crystal, space group, case, functional, remark, ΔHf [eV/atom], observed
Fe2Ga2S5, P-3m1, "two-dimensional structure, layer count 1", rVV10, not the ground state, -0.49, -
TaW3, Immm, -, optB86b-vdW, doubtful: it includes the strain energy of another functional's geometry, -0.09, -
CaSb2F12, C2, -, rVV10, -, -2.67, -
La2RhSn4, Amm2, -, optB88-vdW, doubtful: it includes the strain energy of another functional's geometry, -0.58, -
SrZrPdTe3, P21/m, -, PBEsol, -, -1.09, -
TiNb2C, Pmn21, -, PBEsol, -, -0.39, -
HfGeS, P4/nmm, -, SCAN+rVV10, doubtful: it includes the strain energy of another functional's geometry, -1.24, -
BaScSn, P4/nmm, -, r2SCAN+rVV10, -, -0.71, -
Cu3Au-type VIr3, -, -, PBEsol, -, -0.49, -
W3Mo2S7Se3, Cm, -, PET-OMat-S (machine-learned potential), doubtful: it includes the strain energy of another functional's geometry, -0.76, -
Pb6STe5, C2/m, -, HSE06, -, -0.47, -
Y3PdZn2, P4/mmm, -, PBEsol, -, -0.54, -
HfZr5Au2N2, I4/mmm, -, PBEsol, -, -1.07, -
β-iron monoboride, Pnma, -, LDA, doubtful: it includes the strain energy of another functional's geometry, -0.51, formation enthalpy = -71.2 kJ/mol (orthorhombic)
Hf2Fe2Cu, C2/c, -, HSE06, doubtful: it includes the strain energy of another functional's geometry, 0.47, -
TaTiRu4Rh2Al4, I4mm, -, r²SCAN, -, -0.87, -